cubic Y2O3, nearest-neighbor V_{O}–V_{O} pair, charge -1, spin 1/2, about C2 symmetry, nucleus: Y with 4 O at 2.31 to 2.34 Å, with the most spin
functional: DD-PBE0 on HSE06 geometries
remark: hardly checked against measurements for such a metal; the orbital term is left out, and may be large; the isotropic part lacks core polarization
⁸⁹Y isotropic hyperfine coupling constant: -21.0 MHz
⁸⁹Y uniaxial hyperfine constant (A∥ − a_iso)/2: -4.30 MHz